a learned potential, Reuss's bound at 300 K, on a structure that the potential relaxed and DFT didn't gives LuRu2Sb (Fm-3m) a Reuss bulk modulus at 300 K by a learned potential of 180.5 GPa.
a learned potential, Reuss's bound at 300 K, on a structure that the potential relaxed and DFT didn't predicts that orthorhombic MoGaB (No. 63) has a Reuss bulk modulus at 300 K by a learned potential of 211 GPa.